Computed values

| formula | space group | functional | calculated band gap [eV] |
|---|---|---|---|
| orthorhombic NbKO₃ | - | HSE06@PBE | 4.0 |
| CoSnO₂ | Pmmm, no. 47 | MS2 | 0.0 |